{"compound": "gaseous Sb(OEt)3", "system": "name: triethoxoantimony", "method": "binary-encounter-Bethe (BEB) theory on Hartree-Fock orbitals with an ωB97M-V threshold", "remark": "not checked against measurements", "electron-impact total ionization cross section (TICS) at 10 eV [Å²]": 0.0755, "electron-impact total ionization cross section (TICS) at 12 eV [Å²]": 0.409, "electron-impact total ionization cross section (TICS) at 15 eV [Å²]": 2.08, "electron-impact total ionization cross section (TICS) at 20 eV [Å²]": 6.87, "electron-impact total ionization cross section (TICS) at 30 eV [Å²]": 14.7, "electron-impact total ionization cross section (TICS) at 50 eV [Å²]": 21.7}
{"compound": "gaseous Zn(OSiMe3)", "system": "name: (trimethylsiloxo)zinc", "method": "binary-encounter-Bethe (BEB) theory on Hartree-Fock orbitals with an ωB97M-V threshold", "remark": "not checked against measurements", "electron-impact total ionization cross section (TICS) at 10 eV [Å²]": 0.184, "electron-impact total ionization cross section (TICS) at 12 eV [Å²]": 0.660, "electron-impact total ionization cross section (TICS) at 15 eV [Å²]": 2.00, "electron-impact total ionization cross section (TICS) at 20 eV [Å²]": 5.65, "electron-impact total ionization cross section (TICS) at 30 eV [Å²]": 10.8, "electron-impact total ionization cross section (TICS) at 50 eV [Å²]": 15.0}
{"compound": "gaseous GeMe3Et", "system": "name: ethyltrimethylgermane", "method": "binary-encounter-Bethe (BEB) theory on Hartree-Fock orbitals with an ωB97M-V threshold", "remark": "not checked against measurements", "electron-impact total ionization cross section (TICS) at 10 eV [Å²]": 0.0585, "electron-impact total ionization cross section (TICS) at 12 eV [Å²]": 0.595, "electron-impact total ionization cross section (TICS) at 15 eV [Å²]": 2.01, "electron-impact total ionization cross section (TICS) at 20 eV [Å²]": 6.25, "electron-impact total ionization cross section (TICS) at 30 eV [Å²]": 12.2, "electron-impact total ionization cross section (TICS) at 50 eV [Å²]": 17.0}
{"compound": "gaseous CH3CF=CH2", "system": "name: 2-fluoropropene", "method": "binary-encounter-Bethe (BEB) theory on Hartree-Fock orbitals with an ωB97M-V threshold", "remark": "not checked against measurements", "electron-impact total ionization cross section (TICS) at 10 eV [Å²]": 0.0264, "electron-impact total ionization cross section (TICS) at 12 eV [Å²]": 0.301, "electron-impact total ionization cross section (TICS) at 15 eV [Å²]": 0.698, "electron-impact total ionization cross section (TICS) at 20 eV [Å²]": 2.01, "electron-impact total ionization cross section (TICS) at 30 eV [Å²]": 4.50, "electron-impact total ionization cross section (TICS) at 50 eV [Å²]": 6.91}
{"compound": "gaseous AsCl2(SMe)", "system": "name: dichloro(methanethiolato)arsine", "method": "binary-encounter-Bethe (BEB) theory on Hartree-Fock orbitals with an ωB97M-V threshold", "remark": "not checked against measurements", "electron-impact total ionization cross section (TICS) at 10 eV [Å²]": 0.0803, "electron-impact total ionization cross section (TICS) at 12 eV [Å²]": 0.672, "electron-impact total ionization cross section (TICS) at 15 eV [Å²]": 2.51, "electron-impact total ionization cross section (TICS) at 20 eV [Å²]": 6.36, "electron-impact total ionization cross section (TICS) at 30 eV [Å²]": 11.5, "electron-impact total ionization cross section (TICS) at 50 eV [Å²]": 15.4}
{"compound": "gaseous PhEt", "system": "name: ethylbenzene", "method": "binary-encounter-Bethe (BEB) theory on Hartree-Fock orbitals with an ωB97M-V threshold", "remark": "not checked against measurements", "electron-impact total ionization cross section (TICS) at 10 eV [Å²]": 0.397, "electron-impact total ionization cross section (TICS) at 12 eV [Å²]": 1.15, "electron-impact total ionization cross section (TICS) at 15 eV [Å²]": 2.67, "electron-impact total ionization cross section (TICS) at 20 eV [Å²]": 6.34, "electron-impact total ionization cross section (TICS) at 30 eV [Å²]": 12.0, "electron-impact total ionization cross section (TICS) at 50 eV [Å²]": 16.9}
{"compound": "gaseous TaCl4(SMe)", "system": "name: tetrachloro(methanethiolato)tantalum", "method": "binary-encounter-Bethe (BEB) theory on Hartree-Fock orbitals with an ωB97M-V threshold", "remark": "not checked against measurements; Hartree-Fock's electronic state may differ from DFT's", "electron-impact total ionization cross section (TICS) at 10 eV [Å²]": 0.0409, "electron-impact total ionization cross section (TICS) at 12 eV [Å²]": 0.439, "electron-impact total ionization cross section (TICS) at 15 eV [Å²]": 2.40, "electron-impact total ionization cross section (TICS) at 20 eV [Å²]": 7.74, "electron-impact total ionization cross section (TICS) at 30 eV [Å²]": 14.9, "electron-impact total ionization cross section (TICS) at 50 eV [Å²]": 20.6}
{"compound": "gaseous HfH(NMe2)3", "system": "name: tris(dimethylamido)hydridohafnium", "method": "binary-encounter-Bethe (BEB) theory on Hartree-Fock orbitals with an ωB97M-V threshold", "remark": "not checked against measurements; Hartree-Fock's electronic state may differ from DFT's", "electron-impact total ionization cross section (TICS) at 10 eV [Å²]": 0.525, "electron-impact total ionization cross section (TICS) at 12 eV [Å²]": 1.68, "electron-impact total ionization cross section (TICS) at 15 eV [Å²]": 4.10, "electron-impact total ionization cross section (TICS) at 20 eV [Å²]": 9.84, "electron-impact total ionization cross section (TICS) at 30 eV [Å²]": 18.6, "electron-impact total ionization cross section (TICS) at 50 eV [Å²]": 25.9}